Computed values

Formula & Space group & Case & Theory & Remark & Result \\
\hline
orthorhombic RuNi3Al4 & Cmmm, No. 65 & substitutional Pt on the Ru site, 1 in 4 & HSE & - & D(E) averaged from about 0.4 eV below to about 0.4 eV above EF 0.290 states/eV per atom \\
Bi3SbGa2Te9 & Cm & - & PET-MAD-S 1.6 (machine-learned potential) & doubtful: it includes the strain energy of another functional's geometry & ΔEf -0.2 eV atom⁻¹ \\